crystal & symmetry & system & functional & volume [Å³/atom] \\
\hline
Ag1 Au6 In2 & C2/m & - & HSE06 & 18.6 \\
BiSeBr & P3m1 & - & HSE06+D3 & 32.3 \\
F6 Rb1 Ta1 & Cmme & P = 2.5 GPa & rVV10 & 15.1 \\
Cu3 La2 O6 Y1 & C2/m & (001)-plane biaxial strain: +1.5% & SevenNet-l3i5 (machine-learned potential) & 17.6 \\